First-principles data

Q: What does a learned potential, Reuss's bound at 300 K, on a structure that the potential relaxed and DFT didn't give for Zr5PdBi3 [P63/mcm]?
A: The Reuss bulk modulus at 300 K from a machine-learning interatomic potential is 112.8 GPa.

Task: estimate the a learned potential, Reuss's bound at 300 K, on a structure that the potential relaxed and DFT didn't result for TbRh2P2 [P4/nmm, tetragonal].
Answer: Reuss bulk modulus at 300 K from a machine-learning interatomic potential 171.4 GPa